First-principles data

Calculations on a Σ3(112) grain boundary in Mo with O in hole 1 and S in hole 2 and C in hole 3, in a 3-fold cell with PET-MAD (a learned potential) yield an E_seg per defect of -0.804 eV, a grain-boundary energy γGB of -0.471 J m⁻² and an excess volume Vex of 0.722 Å.
With PET-MAD (a learned potential, unrelaxed), we obtain for Ga for Si in plane 1 (site 1, with 1 Ge and 3 Si as neighbours) at a contact of amorphous Ti0.33(Si,Ge)0.67 on Si0.5Ge0.5, sample 3 a segregation energy with respect to a bulk site of 0.106 eV.
With PET-MAD (a learned potential), we obtain for Ga hopping along O-Al(for Si⁴⁺)-O at a thick Si(001)/SiO2 interface, model C (around 3: Si-O-Si 129° and 147°) an energy after the jump minus energy before of -3.19 eV and a migration barrier Em of 0.0142 eV.
Calculations on a Σ3(111) twin boundary in iridium with hydrogen atoms occupying interstitial positions 2 and 3 with PET-MAD (a learned potential) yield an E_seg per defect of -0.356 eV, a grain-boundary energy γGB of -1.71 J m⁻² and an excess volume Vex of 2.25 Å.
Calculations on a Σ9(221) grain boundary in Cu with C in hole 1 and C for its roomy atom, in a 2-fold cell with PET-MAD (a learned potential) yield an E_seg per defect of -0.948 eV, a grain-boundary energy γGB of 0.0832 J m⁻² and an excess volume Vex of 0.546 Å.
With PET-MAD (a learned potential), we obtain for a Σ27(115) grain boundary in Rh with F at interstitial site 1 and substitutional Cl at the loose site an E_seg per defect of -2.04 eV, a grain-boundary energy γGB of -2.21 J m⁻² and an excess volume Vex of 1.57 Å.
With DFT (r2SCAN), we obtain for substitutional As on Si site 1 of plane 5, with 4 Si nearest neighbors, in sample 3 of an amorphous Ti0.50Si0.50 contact to Si a ΔV on dopant incorporation of 3.60 Å3, an E_res after dopant removal of 0.00057 eV and a magnitude of the volume change remaining once the dopant is removed of 0.20 Å3.
With CCSD(T) at the basis limit, we obtain for the departure of COF2 from H3Si-OCF3 an Ea of 1.461 eV and a reaction energy of -0.098 eV.
Calculations on the formation of H3Si–Al(NH2)–SiH3 from Al(NH2) and H3Si–SiH3 by insertion with CCSD(T) at the basis limit yield an insertion TS energy relative to isolated reactants of 121.69 kJ/mol, an E(products) − E(reactants) of -96.83 kJ/mol and a singlet–triplet gap of the inserting species of 251.27 kJ/mol.
Calculations on In substituting for Si in atomic plane 3 of the interface between amorphous Ti0.50(Si,Ge)0.50 and Si0.5Ge0.5 (site 1, coordinated by 2 Ge and 2 Si, sample 9) with DFT (r2SCAN) yield a ΔV on dopant incorporation of 6.10 Å3, an E_res after dopant removal of 0.0017 eV and a magnitude of the volume change remaining once the dopant is removed of 0.64 Å3.
Calculations on Co Σ3(111) GB + V_Co (tight site, 6× cell) with PET-MAD (a learned potential) yield an E_seg per defect of -0.118 eV, a grain-boundary energy γGB of 1.00 J m⁻² and an excess volume Vex of 0.261 Å.
Calculations on the insertion of BCl into the H3Si–Cl bond with CCSD(T) (Psi4, jul-cc-pV(D+d)Z) yield a BE of the complex of 4.84 kJ/mol, an insertion TS energy relative to isolated reactants of 42.18 kJ/mol and an E(products) − E(reactants) of -222.41 kJ/mol.
Calculations on the formation of H3C–CHF–GeH3 from CHF and H3C–GeH3 by insertion with CCSD(T) at the basis limit yield an insertion TS energy relative to isolated reactants of 46.60 kJ/mol, an E(products) − E(reactants) of -330.83 kJ/mol and a singlet–triplet gap of the inserting species of 66.52 kJ/mol.
With DFT (r2SCAN), we obtain for substitutional In on Si site 4 of plane 2, with 4 Si nearest neighbors, in sample 3 of an amorphous Ti0.33Si0.67 contact to Si a ΔV on dopant incorporation of 3.94 Å3, an E_res after dopant removal of 0.0013 eV and a magnitude of the volume change remaining once the dopant is removed of 0.062 Å3.
With r2SCAN (VASP, relaxed), we obtain for Sb in a void of the film (site 3, with 4 Ti, 1 Ge and 3 Si as neighbours) at a contact of amorphous Ti0.62(Si,Ge)0.38 on Si0.5Ge0.5, sample 4 a segregation energy with respect to a bulk site of -1.66 eV, an electron barrier height shift of 0.0726 eV and a ΔV on dopant incorporation of 6.24 Å3.
With the mean of r2SCAN and BEEF-vdW, we obtain for O-covered Ag(111) under a strain of +5% an oxygen adsorption energy (θ = 1/4 ML) of -0.636 eV, an adsorption-induced work-function shift ΔΦ at θ = 1/4 ML of 1.1 eV and a surface–subsurface layer swap energy with adsorbed O of 0.00 eV/atom.